DFT results

Within r2SCAN, WO2Cl in C2/m is found to have a cell volume per atom of 18 A^3/atom.
Within r2SCAN+rVV10, TcCsCl6 in R-3 is found to have a cell volume per atom of 27 A^3/atom.
Within r2SCANh, FeNF3 in I4_1md is found to have a r²SCANh bandgap E_g of 3.95 eV.
Ba2TiReO6 in P21/m was studied in r2SCAN+U, where its volumetric mass density equals 6.74 g/cm3 and its N(E_F) equals 0.075 per eV per atom.